Calculated properties

| crystal | symmetry | case | theory | result |
|---|---|---|---|---|
| La2FeScO6 | P4/mmm | - | AM05 | calculated band gap 0.00 eV |
| S4SnZr | - | freestanding sheet, at the lattice parameters of ZrSnSe4 | HSE06 hybrid DFT | ionization potential (IP) 7.36 eV |